DFT results

bcc Fe (Im-3m), (110) surface, 8.0 Å film by PBE => γ_surf 2.43 J/m^2; vs measured: Fe (bcc, Im-3m): mean surface energy = 2.1 J/m²
cubic CaSO4 (F-43m, #216), (110) face, slab thickness = 9.0 Å by PBEsol => γ_surf 0.39 J/m^2
orthorhombic Ni3Sb, (100) face, slab thickness = 8.4 Å by PBEsol => γ_surf 1.45 J/m^2
tetragonal MgHgS2 (P4/mmm, #123), (110) face, slab thickness = 10.7 Å by PBEsol => γ_surf 0.34 J/m^2